First-principles data

* clean Si(001)-2×1 with a single As atom immediately beneath the site, reaction Si2H6(g) → Si2H5* + H* (dissociative adsorption) at the two atoms of one dimer (bare Si and bare Si), in-plane supercell area 2.36 nm²: rev-vdW-DF2//r2SCAN+rVV10 (remark: r2SCAN+rVV10 missed its lab check on barriers; a lower path may exist) energy barrier measured from the adsorbed state 0.53 eV, transition-state energy relative to the separated reactants -0.04 eV, reverse activation barrier E_a(rev) 2.08 eV, E_a,overall (largest energy increase from any state to a later one) 0.53 eV
* reaction Co(CH3C(O)CHC(CH2)O)(acac)* → Co(acac)* + CH3C(O)CHC(CH2)O* on Si-terminated CoSi2(111), acac: acetylacetonate: harmonic transition-state theory on RPBE//rev-vdW-DF2 (remark: the barrier may be too low, as DFT didn't follow the whole path; the barrier may be far too high, as the path may not begin at the reactant's lowest pose) log10 k_fwd (s⁻¹) at 200 °C 13.0, log10 k_fwd (s⁻¹) at 300 °C 13.1, log10 k_fwd (s⁻¹) at 400 °C 13.1, log₁₀(k_−1/s⁻¹), reverse step, per site with θ = 1 for each reacting adsorbate, T = 300 °C 5.5
* bulk InAs (F-43m) in which 3.12% of the indium sites are occupied by cadmium (impurity density 5.6×10²⁰ cm⁻³), periodic impurity array (q = 0), undoped r2SCAN+rVV10 latt. params., w/o SOC: TASK on r2SCAN geometries (remark: not checked against measurements) number of free holes per dopant atom 1
* a free-standing (111) film of 5 cation layers cut from polar orthorhombic (Pca21) ZrO2, polar axis c, with 3 HCl taken up on each face per 46 Å² cell: r2SCAN+rVV10 (remark: not checked against measurements; it may have no barrier to the lower form; sensitive to the arrangement of H; only metastable) E_vac at the face with positive polarisation charge referenced to E_vac at the face with negative polarisation charge -2.01 eV, change in ionization potential relative to the bare film (from the bulk VBM, averaged over both surfaces) 0.65 eV
* gas-phase dissociative electron attachment e⁻ + ZnMe(OAc) → ZnMe + OAc⁻: ωB97M-V//ωB97X-D3(BJ) (remark: not checked against measurements) thermodynamic threshold (T = 0 K) 1.39 eV
* reaction NiCp(NO)(g) + Si2H6(g) → NiSi2(s) + 1/3 CpH(g) + 2/3 C2H2(g) + HCN(g) + CO(g) + 10/3 H2(g): ωB97M(2) with measured sublimation enthalpies and rev-vdW-DF2's formation energy of the solid (remark: the same calculation in ωB97M-V missed its lab check) ΔH_r at 298 K -0.36 eV
* Sn-for-Se substitution in a freestanding 2H-phase WSe2 monolayer: r2SCAN+rVV10 (remark: such values missed their lab check) charge-state transition level (-/2-) referenced to the VBM 2.03 eV, charge-state transition level (-/2-) under the CBM -0.32 eV, (-1/-2) charge transition level relative to the vacuum level -3.32 eV
* single Ag atom on free-standing graphene with a V_C monovacancy, 4% biaxial tensile strain: rev-vdW-DF2 on r2SCAN+rVV10 geometries (remark: not checked against measurements; leaving the opening costs more) E_b for penetration through the sheet, from the landing site 1.63 eV
* gaseous dichlorodimethylsilane (SiMe2Cl2), C atom (bonded to 3 H and Si; one of 2 alike), single molecule in vacuum: RPBE ΔSCF on r2SCAN+rVV10 geometries binding energy E_b of the carbon 1s level with respect to the vacuum level on a scale anchored to one measured peak 290.48 eV, shift in C 1s core ionisation energy relative to carbon attached to 4 H in CH4 gas -0.36 eV
* ferroelectric LiNbO3 in R3c, no. 161, arsenic at an interstitial site (As_i): DD-RSH-CAM (remark: a lower state may be missing; the guest may have taken a host atom's site; this method missed its lab check) q_max (stable charge states) 5 e
* β-Si3N4, zirconium dopant on a silicon site (ZrSi), charge 0, atom: N with 2 Si at 1.68 to 1.69 Å and 1 Zr at 2.00 Å, 2.0 Å from the defect: r2SCAN ΔSCF (remark: such values missed their lab check) N 1s binding energy shift with respect to the corresponding site in the pristine bulk -0.83 eV, ΔE_B(N 1s) relative to the perfect-crystal N site average -1.13 eV, initial-state N 1s binding-energy shift with respect to the corresponding site in the pristine crystal -0.60 eV, final-state contribution to the N 1s core-level shift relative to the same site in the perfect crystal -0.23 eV
* amorphous Si2N2O surface terminated with 1.7 NH2, 3.4 OH and 3.4 NH groups per nm², reaction O-H* + PH3 → O-PH2* + H2, in-plane cell area 1.18 nm²: optB88-vdW//r2SCAN+rVV10 (remark: not checked against measurements; its edge-sharing tetrahedra may be unusually reactive; one patch of a glass that a learned potential made; the gaseous product is hardly bound there; the slab has a lower form) ΔE_r for forming the adsorbed products from the non-interacting reactants 0.14 eV
* Ag at the Σ19 (116)[1-10] symmetric tilt grain boundary in bcc Mo, substituting for Mo 1.6 Å from the boundary plane, one solute atom per 0.61 nm²: r²SCAN (remark: this method missed its lab check) solute segregation energy, referenced to a substitutional site in bulk Mo (negative values favour segregation) -1.28 eV
* rutile GeO2 in P4_2/mnm, no. 136, nitrogen dopant on an oxygen site (NO): HSE (remark: not checked against measurements) q_max (stable charge states) 0.00 e, lowest stable defect charge state -1 e
* elementary step *Al(N(CH3)2)2F → *Al(N(CH3)2)2 + *F over the Al-terminated Al3Ta (110) facet: rev-vdW-DF2 (remark: this method missed its lab check) activation energy (E_a) relative to the adsorbed reactant state 0.79 eV, E_TS relative to the gas-phase reactant -2.31 eV
* InN, oxygen dopant on a nitrogen site (ON), defect charge +1, concentration 1e20 cm⁻³, carrier-phonon scattering not included: PBEsol (partly with r2SCAN force constants) + T-matrix and Boltzmann transport (remark: the same calculation in r2SCAN missed its lab check on dopants that give free carriers; the defect's scattering is probably a little low; the host's gap nearly or wholly closes in this functional) phonon thermal conductivity normal to the c-axis at 300 K 91.3 W/(m K), phonon thermal conductivity parallel to the c-axis at T = 300 K 97.6 W/(m K)
* AlI* + H* → Al* + HI* on Al/Co-terminated CoAl(110): r2SCAN+rVV10//rev-vdW-DF2 (remark: the same calculation in rev-vdW-DF2 missed its lab check; no saddle, and the path may rise further; the slab's lower magnetic state isn't used; the top lies below the separated reactants or products) energy of the highest point on the proposed path relative to the reactants adsorbed separately 2.00 eV
* indium gallium oxide (amorphous, 3 In per 1 Ga), In atom (bonded to 5 O and 1 H; to 6 O without the defect; 2.27 Å from the defect) at interstitial H (charge -1; as H on metal; nearest metals Ga at 1.5 Å, In at 2.3 Å, In at 2.5 Å, In at 3.3 Å and Ga at 3.4 Å): HSE06 on r2SCAN geometries (remark: such values missed their lab check, which had only other elements; a learned potential made the glass; usually not the lowest form at this charge; includes a lasting rearrangement of the glass) nuclear quadrupole interaction constant C_Q(¹¹⁵In) 285 MHz
* TiO2 in the rutile structure with Sn occupying 1 of the Ti sites in 8 formula units, pseudomorphic (101) film on MoO2, P1 symmetry, referred to the ideal rutile axes: DFT-LDA (remark: not checked against measurements; for one orientation of the dopants) unit cell parameter a 4.593 Å, b-axis lattice constant 4.814 Å, lattice parameter c 2.926 Å, cell volume per formula unit 32.32 Å³, largest absolute difference between a cell angle and 90° 2.4 degrees
* gaseous NbO2(OH), name: hydroxodioxoniobium: ωB97M-V//ωB97X-D3(BJ) Nb 4d AO contribution to the excess-electron MO (optimized anion) 47 %, Nb 5s AO contribution to the excess-electron MO (optimized anion) 34 %, O 2p AO contribution to the excess-electron MO (optimized anion) 8 %, excess-electron orbital weight outside the occupied free-atom shells (relaxed anion) 10 %, RMS radius of the excess-electron orbital in the relaxed anion 1.7 Å
* t-phase Hf0.5Zr0.5O2 (P42/nmc) with 9.38% Ni (cation-site basis) and 4.69% compensating O vacancies (O-site basis), zero external stress, random alloy modelled by one Zr15Hf14Ni3O61 SQS: r2SCAN+rVV10 (remark: the tetragonal cell is distorted, and is tetragonal only on average) Ni effective coordination number 5.3, mean bond length of nickel atoms 2.073 Å, Hf effective coordination number 6.7, mean bond length of hafnium atoms 2.129 Å, Zr effective coordination number 6.7, mean bond length of zirconium atoms 2.152 Å
* H interstitial in 3:1:1 (In:Ga:Zn) amorphous In-Ga-Zn oxide, averaged over samples: HISS (remark: a learned potential made the glass; not checked against measurements) depth of the (+1/-1) level below the conduction band edge with each charge state at its most stable site and only the hydride counted at -1 -0.79 eV
* Ru(0001) (clean surface), reaction [C4H9S]* + Hf(OiPr)4 → OiPr* + [C4H9S]Hf(OiPr)3 (Hf(OiPr)4 = tetraisopropoxohafnium) at a full inhibitor layer of butanethiol (bound by BuSH → C4H9S* + ½ H2; 5.7 per nm²), less one molecule per cell,, 1.57 nm² supercell, gas pressure 10 Pa: transition-state theory on rev-vdW-DF2//r2SCAN+rVV10 (remark: not checked against measurements; a structure isn't fully relaxed; from a constrained structure, not a true saddle; with estimated vibrations) log10 of the first-order rate constant for reaction of the adsorbed species, in s⁻¹, at 250 °C -39.7
* the reaction WCl6(g) + 5 SiH2I2(g) → WSi2(s) + 3 SiCl2(g) + 10 HI(g): rev-vdW-DF2 (remark: this method missed its lab check, putting depositions too far uphill) reaction energy (electronic) 6.00 eV, reaction free energy at 200 °C with each gas at 1 bar 0.90 eV, reaction free energy at 300 °C with each gas at 1 bar -0.04 eV, reaction free energy at 400 °C with each gas at 1 bar -0.98 eV